Calculated properties

| compound | space group | case | theory | result |
|---|---|---|---|---|
| HP2-SiS2 | P21/c | Ge substituting for S (site 3 of 6), 1 in 24 | HSE06 | a-axis lattice constant 7.586 Å; b lattice parameter 7.508 Å; cell length c 15.05 Å; average distance from the dopant site to its 2 nearest neighbors 2.495 Å; ΔV/V (per-atom volumes) 0.097 % |
| Ca₂Ag | P6̄2m | - | r2SCAN | a-axis lattice constant 8.267 Å; cell length c 4.667 Å; ρ 3.391 g/cc; nearest-neighbor distance averaged over all atoms 3.207 Å; Ca–neighbour distance averaged over the 4 closest atoms 3.274 Å |
| 2H-BaNiO₃ | - | Ca_Ni, sublattice concentration 1/6 | r2SCAN | a-axis lattice constant 5.673 Å; cell length c 4.999 Å; average distance from the dopant site to its 6 nearest neighbors 2.248 Å; ΔV/V (per-atom volumes) 5.502 % |
| SrCa₂MgAu₄ | R3̄m | - | r2SCAN | a-axis lattice constant 5.022 Å; cell length c 26.07 Å |